amorphous InGaZnO4 of low density (5.53 g/cm³), O atom (bonded to 1 In, 1 Ga and 2 Zn; 3.64 Å from the defect) at interstitial H (charge -1; as a hydroxyl; nearest metals Zn at 2.6 Å, In at 2.8 Å, Ga at 2.9 Å, Ga at 2.9 Å and In at 3.1 Å) by DFT-r2SCAN (remark: such values missed their lab check; a learned potential made the glass; it may ionize in a larger cell; metals trap two of the electrons, and in HSE06 such forms are almost never as stable as charge +1) => NQCC C_Q for ¹⁷O -3.31 MHz, quadrupole asymmetry parameter η 0.66